At the PET-MAD-S 1.6 (machine-learned potential) level, rocksalt LiCl (ε_biax = +2% in the (001) plane, all other strains zero) shows an energy relative to the unstrained cell of 3.268 meV/atom and a mean in-plane stress, positive in tension of 1.484 GPa.
According to DFT-PBE, HfZrO4 in P21/m (+6.75% shear strain between [100] and [010]) has an energy relative to the unstrained cell of 8.807 meV/atom and a shear stress of 3.517 GPa.